Simulation summary

PET-OMat-S (machine-learned potential) run on AgPd2Sb [P4/mmm] (remark: doubtful: it relaxed to a cell whose proportions differ from the given one's by over 8%) finished: elastic constant C44 = 38.96 GPa, Poisson's ratio (Hill average) = 0.406, longitudinal speed of sound in a polycrystal = 3.768 km/s, transverse speed of sound in a polycrystal = 1.496 km/s, elastic Debye temperature = 194.1 K
r²SCAN run on Ga2Ir3V [P4/mmm], 5 GPa finished: elastic constant C44 = 134.8 GPa, Poisson's ratio (Hill average) = 0.321, longitudinal speed of sound in a polycrystal = 5.297 km/s, transverse speed of sound in a polycrystal = 2.722 km/s, elastic Debye temperature = 380.8 K
PET-OMat-S (machine-learned potential) run on Zr3Hf3GeSi2 [P-62m], fixed Hf3Ti3GeSi2 cell finished: elastic constant C44 = 94.08 GPa, Poisson's ratio (Hill average) = 0.344, longitudinal speed of sound in a polycrystal = 5.417 km/s, transverse speed of sound in a polycrystal = 2.643 km/s, elastic Debye temperature = 340.7 K
SevenNet-l3i5 (machine-learned potential) run on Sc5RuPd4 [P4/mmm] finished: elastic constant C44 = 29.47 GPa, Poisson's ratio (Hill average) = 0.402, longitudinal speed of sound in a polycrystal = 4.794 km/s, transverse speed of sound in a polycrystal = 1.944 km/s, elastic Debye temperature = 250.6 K
SevenNet-l3i5 (machine-learned potential) run on CrLiCs2F6 [P-3m1] finished: elastic constant C44 = 1.88 GPa, Poisson's ratio (Hill average) = 0.353, longitudinal speed of sound in a polycrystal = 2.747 km/s, transverse speed of sound in a polycrystal = 1.311 km/s, elastic Debye temperature = 167.0 K
PET-MAD-S 1.6 (machine-learned potential) run on Ga2Cu3 [P-3m1] finished: elastic constant C44 = 43.20 GPa, Poisson's ratio (Hill average) = 0.345, longitudinal speed of sound in a polycrystal = 4.552 km/s, transverse speed of sound in a polycrystal = 2.214 km/s, elastic Debye temperature = 307.4 K
SevenNet-l3i5 (machine-learned potential) run on ZnLaGe [P63/mmc] finished: elastic constant C44 = 27.43 GPa, Poisson's ratio (Hill average) = 0.315, longitudinal speed of sound in a polycrystal = 4.039 km/s, transverse speed of sound in a polycrystal = 2.099 km/s, elastic Debye temperature = 244.3 K
PET-OMat-S (machine-learned potential) run on Zn4Co2Y3 [P-6] finished: elastic constant C44 = 42.00 GPa, Poisson's ratio (Hill average) = 0.323, longitudinal speed of sound in a polycrystal = 4.248 km/s, transverse speed of sound in a polycrystal = 2.171 km/s, elastic Debye temperature = 273.4 K
CHGNet 0.3.0 (machine-learned potential) run on GaCr2VO6 [R3] (remark: not the ground state) finished: elastic constant C44 = 59.26 GPa, Poisson's ratio (Hill average) = 0.345, longitudinal speed of sound in a polycrystal = 6.668 km/s, transverse speed of sound in a polycrystal = 3.247 km/s, elastic Debye temperature = 498.1 K
rVV10 run on C4H12F2CuN20 [P4nc] finished: elastic constant C44 = 17.53 GPa, largest spin moment on one atom = 0.652 μB, Poisson's ratio (Hill average) = 0.268
LDA run on AuMnSc2C [P4/mmm] (remark: not the ground state; doubtful) finished: elastic constant C44 = 61.22 GPa, largest spin moment on one atom = 0.000 μB, Poisson's ratio (Hill average) = 0.285, longitudinal speed of sound in a polycrystal = 5.739 km/s, transverse speed of sound in a polycrystal = 3.146 km/s, elastic Debye temperature = 428.6 K
PET-OMAD-S+D3(BJ) (machine-learned potential) run on LiLuTe2 [R-3m] finished: elastic constant C44 = 32.30 GPa, Poisson's ratio (Hill average) = 0.259, longitudinal speed of sound in a polycrystal = 3.233 km/s, transverse speed of sound in a polycrystal = 1.844 km/s, elastic Debye temperature = 209.1 K
PET-OMAD-S (machine-learned potential) run on In8P7Sb [P-4m2], on the lattice of In8As7Sb finished: elastic constant C44 = 35.67 GPa, Poisson's ratio (Hill average) = 0.203, longitudinal speed of sound in a polycrystal = 4.098 km/s, transverse speed of sound in a polycrystal = 2.501 km/s, elastic Debye temperature = 267.6 K
MACE-MPA-0 (machine-learned potential) run on NiIr2Ru5 [R-3m] finished: elastic constant C44 = 47.23 GPa, Poisson's ratio (Hill average) = 0.389, longitudinal speed of sound in a polycrystal = 5.465 km/s, transverse speed of sound in a polycrystal = 2.331 km/s, elastic Debye temperature = 324.7 K
PET-OMat-S (machine-learned potential) run on PdRhSrO6 [P312] finished: elastic constant C44 = 33.90 GPa, Poisson's ratio (Hill average) = 0.329, longitudinal speed of sound in a polycrystal = 5.183 km/s, transverse speed of sound in a polycrystal = 2.615 km/s, elastic Debye temperature = 360.5 K
PBEsol run on ZnPb3Te4 [R-3m] finished: elastic constant C44 = 18.62 GPa, Poisson's ratio (Hill average) = 0.399, longitudinal speed of sound in a polycrystal = 2.757 km/s, transverse speed of sound in a polycrystal = 1.130 km/s, elastic Debye temperature = 121.9 K
PET-MAD-S 1.6 (machine-learned potential) run on AlAg4Mg3 [I4/mmm] finished: elastic constant C44 = 59.76 GPa, Poisson's ratio (Hill average) = 0.305, longitudinal speed of sound in a polycrystal = 4.335 km/s, transverse speed of sound in a polycrystal = 2.295 km/s, elastic Debye temperature = 294.7 K
PET-OMAD-S (machine-learned potential) run on Cu2SrS2 [I4/mmm] finished: elastic constant C44 = 24.62 GPa, Poisson's ratio (Hill average) = 0.310, longitudinal speed of sound in a polycrystal = 4.746 km/s, transverse speed of sound in a polycrystal = 2.489 km/s, elastic Debye temperature = 321.4 K
PET-MAD-S 1.6 (machine-learned potential) run on Ga2AlB2N5 [R3m] finished: elastic constant C44 = 118.9 GPa, Poisson's ratio (Hill average) = 0.293, Vickers hardness (empirical estimate) = 17.30 GPa, longitudinal speed of sound in a polycrystal = 9.056 km/s, transverse speed of sound in a polycrystal = 4.897 km/s, elastic Debye temperature = 783.2 K
MACE-MPA-0 (machine-learned potential) run on Al7P4As3 [R3m] finished: elastic constant C44 = 35.34 GPa, Poisson's ratio (Hill average) = 0.308, Vickers hardness (empirical estimate) = 6.022 GPa, longitudinal speed of sound in a polycrystal = 7.004 km/s, transverse speed of sound in a polycrystal = 3.692 km/s, elastic Debye temperature = 440.0 K
GFN1-xTB (tight binding) run on ZrGeSi4N8 [I-4] (remark: doubtful: the cell is unstable against strain in DFT) finished: elastic constant C44 = 76.07 GPa, Poisson's ratio (Hill average) = 0.368, longitudinal speed of sound in a polycrystal = 7.753 km/s, transverse speed of sound in a polycrystal = 3.543 km/s, elastic Debye temperature = 531.1 K
MACE-MPA-0 (machine-learned potential) run on GaNiPtCo [P4/nmm] finished: elastic constant C44 = 86.42 GPa, Poisson's ratio (Hill average) = 0.339, longitudinal speed of sound in a polycrystal = 4.707 km/s, transverse speed of sound in a polycrystal = 2.323 km/s, elastic Debye temperature = 330.3 K
SevenNet-0 (machine-learned potential) run on PdCaPO6 [P312] finished: elastic constant C44 = 33.39 GPa, Poisson's ratio (Hill average) = 0.336, longitudinal speed of sound in a polycrystal = 6.278 km/s, transverse speed of sound in a polycrystal = 3.123 km/s, elastic Debye temperature = 457.3 K
PET-OMat-S (machine-learned potential) run on GaAgS2 [R-3m] finished: elastic constant C44 = 6.69 GPa, Poisson's ratio (Hill average) = 0.359 [measured: GaAgS2 (I-42d): Poisson's ratio 0.37]
PET-OMAD-S (machine-learned potential) run on BaCa2Zn2CdIn [R3m] finished: elastic constant C44 = 15.68 GPa, Poisson's ratio (Hill average) = 0.269, longitudinal speed of sound in a polycrystal = 3.321 km/s, transverse speed of sound in a polycrystal = 1.866 km/s, elastic Debye temperature = 202.1 K
PET-MAD-S 1.6 (machine-learned potential) run on HfPd9Sn2 [P4/mmm] finished: elastic constant C44 = 68.26 GPa, Poisson's ratio (Hill average) = 0.317, longitudinal speed of sound in a polycrystal = 4.342 km/s, transverse speed of sound in a polycrystal = 2.246 km/s, elastic Debye temperature = 297.1 K
PBEsol run on Sr2CaPBi [P4/mmm] finished: elastic constant C44 = 17.79 GPa, Poisson's ratio (Hill average) = 0.215, longitudinal speed of sound in a polycrystal = 3.966 km/s, transverse speed of sound in a polycrystal = 2.389 km/s, elastic Debye temperature = 240.7 K
PET-MAD-S 1.6+D3(BJ) (machine-learned potential) run on Bi2CaS4 [R-3m] finished: elastic constant C44 = 22.63 GPa, Poisson's ratio (Hill average) = 0.238
PET-OMat-S (machine-learned potential) run on Be4CdSSe4 [R3m] finished: elastic constant C44 = 31.98 GPa, Poisson's ratio (Hill average) = 0.256, longitudinal speed of sound in a polycrystal = 5.152 km/s, transverse speed of sound in a polycrystal = 2.950 km/s, elastic Debye temperature = 366.4 K
PET-MAD-S 1.6 (machine-learned potential) run on Zr4SiCdC2 [P-6m2] finished: elastic constant C44 = 37.25 GPa, Poisson's ratio (Hill average) = 0.314, longitudinal speed of sound in a polycrystal = 5.461 km/s, transverse speed of sound in a polycrystal = 2.843 km/s, elastic Debye temperature = 366.1 K
PBEsol run on Ni7Ga [I4/mmm], on the lattice of Fe7Ga finished: elastic constant C44 = 131.1 GPa, largest spin moment on one atom = 0.537 μB
BEEF-vdW run on Ca2MnCl6 [R-3] finished: elastic constant C44 = 3.60 GPa, largest spin moment on one atom = 4.509 μB, Poisson's ratio (Hill average) = 0.284